First-principles data

## ZrTi3Si8 (Amm2), neutral Ti vacancy (site 2 of 2), 36-atom cell, from the pure elements
PET-OMat-S (machine-learned potential) results
formation energy: 3.01 eV